First-principles data

## fcc Cu, point defect Be_Cu
RPBE results
remark: the same calculation in PBEsol missed its lab check
relaxation volume: -3.7 Å3
slope of the defect formation energy versus biaxial strain in the (111) plane (tensile positive): 37 meV/%
formation energy change per unit tensile strain under [100] uniaxial stress: 5 meV/%

## In-Zn-O in the amorphous phase (In:Zn at. ratio 1:3), O atom (bonded to 4 Zn; 2.46 Å from the defect) at interstitial H (charge -1; as H on metal; nearest metals Zn at 1.7 Å, Zn at 1.8 Å, Zn at 2.5 Å, Zn at 2.6 Å and Zn at 3.0 Å)
HSE06 on r²SCAN geometries results
remark: such values missed their lab check; a learned potential made the glass; usually not the lowest form at this charge; includes a lasting rearrangement of the glass
C_Q (e²qQ/h) of ¹⁷O: -2.13 MHz

## amorphous Al2O3 with 7.2 OH/nm², reaction C3H9OSi* + H2 → C3H10OSi + H* at a full inhibitor layer of chlorotrimethylsilane (bound by SiMe3Cl + H* → SiC3H9* + HCl; 2.7 per nm²), 1.11 nm² cell, gas at 10 Pa
transition-state theory on r²SCAN+rVV10 results
remark: this method missed its lab check on layers' densities and losses; one patch of a glass that a learned potential made; other bonds change too; the slab has a lower form
log10 of the reverse rate constant in s⁻¹ at 250 °C: 7.9
Arrhenius activation energy for desorption of the gaseous product at 250 °C: 1.14 eV
log10(A_des / s⁻¹) for the gaseous product at 250 °C: 18.4
lg(k_des/s⁻¹) for gaseous product desorption, T = 250 °C: 7.4

## H-decorated O vacancy close to the interface of HfO2 on Si(001), 0.3 Å into the amorphous HfO2 from interface 1, the upper (001) face of Si against HfO2
HSE results
remark: one site in one model; the defect moves or rebonds away from this site; a nearby site is lower; the passivant doesn't stay bonded at the defect; its depth differs with its charge; not checked against measurements
binding energy relative to an isolated H atom with the Fermi level at the Si conduction band minimum (positive = bound): 2.01 eV

## Mg–Mn pair (neutral atoms, isolated), lowest electronic state found, relative to the separate atoms
scalar-relativistic LDA results
remark: not checked against measurements
interatomic potential at 2.8 Å: -0.340 eV
interatomic potential at 3 Å: -0.379 eV

## an isolated pair of neutral Ar and Fe atoms, lowest electronic state found, relative to the separate atoms
scalar-relativistic ωB97M-V results
remark: not checked against measurements
interatomic potential at 3 Å: 0.151 eV

## Te–Hg pair (neutral atoms, isolated), lowest electronic state found, positive if the Hg end is positive
scalar-relativistic r²SCAN results
dipole moment at R = 2.6 Å: 0.68 D

## gas-phase reaction Ta(vinyl)Cl4 → TaHCl4 + C2H2
PBE0-D3(BJ) results
remark: not checked against measurements; the saddle lies below the separated products
single-step enthalpy barrier at 298 K: 178.8 kJ mol⁻¹
entropy of activation at 298 K and 1 bar (one step): -2 J/(mol K)

## reaction CoH(PF3)4(g) + SiH4(g) → CoSi(s) + 4 PF3(g) + 5/2 H2(g)
optB88-vdW//rev-vdW-DF2 results
remark: this method missed its lab check, putting depositions too far uphill
E_elec(products) − E_elec(reactants): 0.89 eV
reaction free energy at 200 °C with each gas at 1 bar: -2.53 eV
reaction free energy at 300 °C with each gas at 1 bar: -3.17 eV
reaction free energy at 400 °C with each gas at 1 bar: -3.80 eV

## gas-phase reaction Rh(hfac)(chd) + NH3 → Rh(NH2)(chd) + Hhfac, chd: 1,3-cyclohexadiene, hfac: hexafluoroacetylacetonato
ωB97M(2)//PBE0-D3(BJ) results
remark: not checked against measurements
reaction enthalpy change, ΔH_rxn (298 K): 169.5 kJ mol⁻¹

## a free-standing (111) film of 5 cation layers cut from polar orthorhombic (Pca21) HfO2, polar axis c, with 1 × (O replaced by 2 F) on each face per 45 Å² cell
PBEsol on r²SCAN+rVV10 geometries results
remark: not checked against measurements
parent bulk phase energy with the monoclinic (P21/c) bulk set to zero: 60.0 meV per cation
vacuum-level shift on going from the negatively to the positively polarised face: -2.14 eV

## non-crystalline InGaZnO4 formed by cooling at 270 kelvin per picosecond, H atom (of a hydroxyl; nearest O at 0.967 and 2.49 Å; its O has Ga at 1.85 Å (which has 4 O), In at 2.21 Å (5 O)) at interstitial H (charge +1; as a hydroxyl; nearest metals Ga at 2.5 Å, In at 2.7 Å, Zn at 3.0 Å, In at 3.2 Å and Ga at 3.6 Å)
r²SCAN results
remark: such values missed their lab check, which had only other elements; a learned potential made the glass
²H quadrupole coupling constant C_Q: 0.295 MHz
asymmetry η_Q of the quadrupole coupling tensor: 0.07

## gas-phase dissociative ionization e⁻ + nHexNH2 → CH3CH2CH2CH2CH2⁺ (rearranged) + CH2NH2 + 2 e⁻, parent molecule: hexylamine
CCSD(T)//ωB97X-D3(BJ) results
0 K thermochemical threshold energy: 10.46 eV

## layered Ruddlesden-Popper perovskite Ca2ZrO4, stress-free, space group Pbca, the ideal Ruddlesden-Popper cell's axes a ≤ b, single domain at 0 K and fixed strain
LDA results
static dielectric constant along a: 22.5
b-axis static dielectric constant: 22.5
ε_c(0): 15.3

## NiSi(010) (clean surface, Pnma indexing, b = shortest axis), C atom (bonded to 3 H and N; one of 3 alike) of intact adsorbed AlH3(NMe3), coverage 0.89 per nm²
RPBE ΔSCF on r²SCAN+rVV10 geometries results
remark: its lab check passed, but had no case like this; the thin slab distorts; the surface is metastable, as it has a lower form; at best metastable, as a reacted form is lower; the hole is probably overscreened in this small cell
C 1s core-level binding energy (CLBE, Fermi-level reference, aligned to one measured peak): 287.44 eV

## I–W pair (neutral atoms, isolated), lowest electronic state found, relative to the separate atoms
scalar-relativistic r²SCAN results
remark: not checked against measurements; lacks spin-orbit coupling, which matters here
interatomic potential at 2 Å: 1.959 eV
interatomic potential at 2.2 Å: -1.464 eV
interatomic potential at 2.4 Å: -2.795 eV

## amorphous oxide with a metal composition of In:Ga:Zn = 2:1:1, In atom (with a share of the trapped electrons; neighbours O at 2.05, 2.13, 2.23 and 2.33 Å; nearest metal In at 2.72 Å; 5.37 Å from the defect) at interstitial H (charge -1; as a hydroxyl; nearest metals Zn at 2.5 Å, Zn at 2.6 Å, Ga at 2.7 Å, In at 2.8 Å and Ga at 3.0 Å)
r²SCAN results
remark: such values missed their lab check, which had only other elements; a learned potential made the glass; the structure isn't a minimum in HSE06; metals trap two of the electrons, and in HSE06 such forms are almost never as stable as charge +1; includes a lasting rearrangement of the glass
nuclear quadrupole interaction constant C_Q(¹¹⁵In): -209 MHz
asymmetry η_Q of the quadrupole coupling tensor: 0.67

## elementary step Rh(CH2CHCH2)3* + O* → Rh(CH2CHCH2)2* + CH2CH(CH2)O* on Rh(211)
RPBE//rev-vdW-DF2 results
remark: this method puts whole depositions too far uphill
reaction energy at infinite separation of the adsorbed species: 0.12 eV

## gaseous BHEt⁺, singlet, cation of: ethylhydridoboron
ωB97X-D3(BJ) results
centre-to-ligand B–H distance: 1.177 Å
centre-to-ligand B–C distance: 1.460 Å
angle subtended at B by C and H: 180 degrees

## bare Ru(0001), reaction Ru(EtCp)2 → C14H17Ru* + H* (by C-H scission; Ru(EtCp)2 = bis(ethylcyclopentadienyl)ruthenium) at a full inhibitor layer of pivalic acid (bound by tBuCOOH → C5H9O2* + ½ H2; 3.8 per nm²), less one molecule per cell,, 1.57 nm² cell
rev-vdW-DF2//r²SCAN+rVV10 results
remark: not checked against measurements; the inhibitors move aside, over an unknown barrier
ΔE_rxn (separated reactants → adsorbed products): -0.14 eV

## gaseous AsOBr3, name: tribromooxoarsenic
B2GP-PLYP-D3(BJ)//ωB97X-D3(BJ) results
remark: not checked against measurements
vertical IE: 10.94 eV
adiabatic ionisation energy: 10.26 eV
VEA: 1.97 eV
adiabatic electron affinity E_ea: 3.14 eV
vertical detachment energy (VDE) of the anion: 3.88 eV

## the gas-phase reaction C6H5NH2 + SiCl(OSiH3)3 → HCl + Si(OSiH3)3(NHC6H5), second reactant: a molecular model of a chloride; surface modeled: silica
ωB97M-V//ωB97X-D3(BJ) results
remark: not checked against measurements
TS enthalpy at 298 K relative to separated reactants (singlet pathway, step 2 of 2): 2.3 kJ mol⁻¹

## reaction Al(dmap)I2* → AlI2* + dmap* on Al/Ni-terminated NiAl(110), dmap: 1-dimethylamino-2-propoxide
RPBE//rev-vdW-DF2 results
remark: the barrier may be far too high, as the path may not begin at the reactant's lowest pose; DFT didn't follow the whole path
transition-state energy referenced to the vapor-phase reactant: 0.94 eV

## electron-induced dipolar dissociation of gaseous MoO2(NH2)2 into O⁻ and MoO(NH2)2⁺
ωB97M-V//ωB97X-D3(BJ) results
remark: not checked against measurements
0 K thermochemical threshold energy: 12.11 eV